Calculated properties

Calculations on N_O in a-InGaZnO4 (at an O site originally bonded to Ga at 1.90 Å, Zn at 2.13 Å, In at 2.18 Å, In at 2.25 Å) with DFT-HSE06 (remark: a learned potential made the glass; not checked against measurements, and a related check on crystals missed; one site in one model) yield a reaction energy of filling the O vacancy (negative if favourable) (from ½N2, charge 0 when empty and -1 when filled, Fermi level at the conduction band minimum) of 0.05 eV and a reaction energy of filling the O vacancy (negative if favourable) (from ½N2, charge +2 when empty and -1 when filled, Fermi level at the conduction band minimum) of -0.05 eV.

Calculations on one F atom replacing one O atom in amorphous In-Ga-Zn oxide (In:Ga:Zn atomic ratio 3:2:1) (at an O site originally bonded to Ga at 1.88 Å, Ga at 1.89 Å, In at 2.25 Å, In at 2.29 Å) with DFT-r2SCAN (remark: a learned potential made the glass; not checked against measurements; one site in one model) yield a reaction energy of filling the O vacancy (negative if favourable) (from ½F2, charge 0 when empty and +1 when filled, Fermi level at the conduction band minimum) of -4.60 eV and a reaction energy of filling the O vacancy (negative if favourable) (from ½F2, charge +2 when empty and +1 when filled, Fermi level at the conduction band minimum) of -4.68 eV.